According to rVV10, C10H24P2O4 (C2/m, monoclinic) has an E_form of -0.34 eV atom⁻¹.
According to DFT (PBEsol), La1 Ni6 Pt4 Y1 (Immm, orthorhombic) (spins alternating (010) planes) has an atomic volume of 15.4 A^3/atom.
According to rMS-RPBEl, IrSi (Pm-3m) has a N(E) within ~0.2 eV of E_F of 1.138 states/eV per atom and a mean magnitude of the group velocity on the Fermi surface of 3.254 10⁵ m/s.
According to DFT (r2SCAN), Na1 Nb1 O6 Sc2 (R3, rhombohedral) has a theoretical E_g of 4.13 eV.
At the PET-OMat-S (machine-learned potential) level, Mg1 Ni2 Si3 (I4/mmm, tetragonal) shows an elastic modulus C44 of 26.69 GPa, an isotropic Poisson ratio (VRH) of 0.382, a longitudinal wave speed c_L in a polycrystal of 5.930 km s⁻¹, a polycrystalline shear wave velocity of 2.591 km s⁻¹ and a Debye temperature from elastic constants of 358.6 K.
According to DFT (PBEsol), Cs1 Li2 Rb1 S1 Se1 (Amm2, orthorhombic) has an electron effective mass m* of 0.35 mₑ.
According to PET-OMat-S+D3(BJ) (machine-learned potential), Kr (krypton) (R-3m, rhombohedral) has a G_Hill of 1.01 GPa, a VRH-averaged elastic modulus E of 2.78 GPa, a structural energy difference ΔE relative to the fcc phase of 0.09 meV atom⁻¹ and an isotropic Poisson ratio (VRH) of 0.384.
According to MACE-MPA-0 (machine-learned potential), La1 Pd6 Zr1 (P4/mmm, tetragonal) has a lowest Γ-point phonon frequency excluding acoustic modes (imaginary reported as negative) of 80.63 cm^-1.